Computed values

Formula, Case, Theory, Remark, net areal density of Mo atoms added per cycle at 100 °C [atoms/nm²], net areal density of Si atoms added per cycle at 100 °C [atoms/nm²], net areal density of Mo atoms added per cycle at 200 °C [atoms/nm²], net areal density of Si atoms added per cycle at 200 °C [atoms/nm²], net areal density of Mo atoms added per cycle at 300 °C [atoms/nm²], net areal density of Si atoms added per cycle at 300 °C [atoms/nm²]
"thermal ALD of MoSi2 on Mo/Si-terminated tetragonal MoSi2(110) from MoO2Br2, then SiH4", "doses: 10 Pa for 2 s then 100 Pa for 10 s, with 5 s purges", a mean-field microkinetic model on RPBE//rev-vdW-DF2 (worse than guessing on published processes), "this model missed its lab check; some by-products' volatility is assumed; no growth of MoSi2, with solid SiO2 favoured; that may be false, as this functional puts deposition too far uphill", 0.00, 0.00, 0.015, 0.031, 0.00, 0.00